At the r²SCAN level, monoclinic Pb1 S1 Se2 Te1 Zn3 (Cm, no. 8) (remark: doubtful) shows a harmonic mean of the directional hole effective masses of 0.687 m_0. At the r²SCAN level, tetragonal Ba1 Co1 P2 Pt1 (I-4m2, no. 119) shows a ρ_calc of 7.654 g/cm^3, a mean nearest-neighbor separation of 2.546 Å, a lattice constant a of 3.984 Å, a c of 12.39 Å and an average distance from the Pt site to its 4 nearest neighbors of 2.336 Å.